Simulation summary

HfSe₂, 2D slab; PBE+SOC; CBM depth below vacuum: 4.94 eV
ordered Mg₀.₅Hg₀.₅Br₂, 2D slab; GGA-PBE; CBM depth below vacuum: 4.57 eV